Calculated properties

Task: estimate the r2SCAN+SOC result for a (101)-oriented surface of CeCoSb2 (cerium cobalt antimonide) (space group P4/nmm) (7.8 Å thick).
Answer: mean density of states in a window of roughly ±0.2 eV centred on EF 0.769 states/eV per atom, highest spin moment of any atom 1.297 Bohr magnetons and largest orbital moment magnitude on any atom 0.204 Bohr magnetons

Q: What does rMS-RPBEl give for Sc3Ni7P4 (space group C2/m)?
A: The mean density of states in a window of roughly ±0.4 eV centred on EF is 0.589 states/eV per atom.